Simulation summary

We ran r2SCAN+rVV10 on the reaction O-H* + BCl3 → O-BCl2* + HCl (first ligand exchange) on OH/H-terminated Si(100)-(2×1) (one of each per dimer, all OH on the same side of the dimer row) (1.18 nm² cell) and found that its TS bond length of the new H-Cl bond is 1.77 angstrom, its TS bond length of the new B-O bond is 1.46 angstrom, its TS bond length of the scissile O-H bond is 1.07 angstrom, its TS bond length of the scissile B-Cl bond is 2.49 angstrom and its lower limit of the transition-state imaginary vibrational frequency is 381 cm⁻¹.

We ran r2SCAN+rVV10 on the reaction O-HfCl3* + MeOH → O-HfCl2(OMe)* + HCl (co-reactant's ligand exchange; following O-H* + HfCl4 → O-HfCl3* + HCl; the grafted Hf is bonded to one O and one OH of the surface) on α-cristobalite SiO2(101) with 4.9 single silanols per nm² (1.63 nm² cell) and found that its transition-state interatomic distance of the H–Cl bond made in the reaction is 1.59 angstrom, its transition-state interatomic distance of the Hf–O bond made in the reaction is 2.04 angstrom, its d(O–H) at the TS (bond cleaved) is 1.15 angstrom, its d(Hf–Cl) at the TS (bond cleaved) is 3.67 angstrom and its lower limit of the transition-state imaginary frequency is 80 cm⁻¹.